{"formula": "Ba4Cu8SnBiAs6", "sg": "I-42m", "xc": "PET-OMat-S (machine-learned potential)", "C44 [GPa]": 36.05, "ν (Hill average)": 0.295, "polycrystalline longitudinal sound velocity [km s⁻¹]": 3.819, "transverse sound velocity vt of the polycrystalline aggregate [km s⁻¹]": 2.059, "Debye temperature derived from elastic moduli [K]": 246.4}
{"formula": "KYS2", "sg": "R-3m, #166", "xc": "CHGNet 0.3.0 (machine-learned potential)", "C44 [GPa]": 15.42, "ν (Hill average)": 0.339, "polycrystalline longitudinal sound velocity [km s⁻¹]": 4.411, "transverse sound velocity vt of the polycrystalline aggregate [km s⁻¹]": 2.177, "Debye temperature derived from elastic moduli [K]": 244.4}
{"formula": "ScAuLiAl", "sg": "F-43m, #216", "xc": "HSE06", "C44 [GPa]": 92.68, "ν (Hill average)": 0.226, "polycrystalline longitudinal sound velocity [km s⁻¹]": 5.168, "transverse sound velocity vt of the polycrystalline aggregate [km s⁻¹]": 3.076, "Debye temperature derived from elastic moduli [K]": 399.0}
{"formula": "Ni2CuSn2", "sg": "P3m1, #156", "xc": "PET-OMat-S (machine-learned potential)", "C44 [GPa]": 45.36, "ν (Hill average)": 0.314, "polycrystalline longitudinal sound velocity [km s⁻¹]": 4.655, "transverse sound velocity vt of the polycrystalline aggregate [km s⁻¹]": 2.426, "Debye temperature derived from elastic moduli [K]": 319.8}
{"formula": "Fe8Ag", "sg": "I4/mmm, #139", "xc": "PET-OMat-S (machine-learned potential)", "C44 [GPa]": 85.30, "ν (Hill average)": 0.332, "polycrystalline longitudinal sound velocity [km s⁻¹]": 5.033, "transverse sound velocity vt of the polycrystalline aggregate [km s⁻¹]": 2.526, "Debye temperature derived from elastic moduli [K]": 364.8}
{"formula": "Hf2CrIr", "sg": "P4/mmm, #123", "xc": "SevenNet-0 (machine-learned potential)", "C44 [GPa]": 40.90, "ν (Hill average)": 0.403, "polycrystalline longitudinal sound velocity [km s⁻¹]": 3.954, "transverse sound velocity vt of the polycrystalline aggregate [km s⁻¹]": 1.595, "Debye temperature derived from elastic moduli [K]": 209.3}
{"formula": "KTlHg2Sb2", "sg": "P-3m1, #164", "xc": "PBEsol", "C44 [GPa]": 12.11, "ν (Hill average)": 0.282, "polycrystalline longitudinal sound velocity [km s⁻¹]": 2.345, "transverse sound velocity vt of the polycrystalline aggregate [km s⁻¹]": 1.292, "Debye temperature derived from elastic moduli [K]": 135.4}
{"formula": "Ag2NiAl3", "sg": "P3m1", "xc": "MACE-MPA-0 (machine-learned potential)", "C44 [GPa]": 25.56, "ν (Hill average)": 0.352, "polycrystalline longitudinal sound velocity [km s⁻¹]": 4.517, "transverse sound velocity vt of the polycrystalline aggregate [km s⁻¹]": 2.158, "Debye temperature derived from elastic moduli [K]": 289.3}